r2SCAN gives BiAlPAs in #115 (on the lattice of TlAlPAs) a frequency of the lowest Γ-point optical mode (negative values denote imaginary frequencies) of -94.48 cm^-1.
PBEsol gives BaCdLa$_{2}$O$_{5}$ in #71 (on the lattice of BaMgLa2O5) a frequency of the lowest Γ-point optical mode (negative values denote imaginary frequencies) of -226.5 cm^-1, an average high-frequency dielectric constant of 4.911 and an orientationally averaged refractive index in the long-wavelength limit of 2.216.